compound	space group	method	calculated smallest direct gap [eV]
Ba2BeBiN	P21/m	HSE06	1.44
Bi₂RhS₄Cl	C2/m	HSE06	1.57
Pd₂PtS₆	P2₁/c	HSE06	2.01
ThOs₂O₆	P2₁/m	r²SCAN	0.38